Computed values

We ran PBE+D3 on In2SeS (P-6m2) and found that its harmonic mean of the directional hole effective masses is 0.142 m_e, its G_Hill is 15.01 GPa, its VRH-averaged elastic modulus E is 38.64 GPa, its C11 is 67.12 GPa and its C12 is 22.87 GPa. When thallium fluoride (F-43m) is calculated with revPBE (remark: doubtful), the harmonic mean of the directional hole effective masses is 1.863 m_e.